PET-MAD-S 1.6 (machine-learned potential) gives HfSiC2 (R3m) a volume of 13.1 Å³ per atom.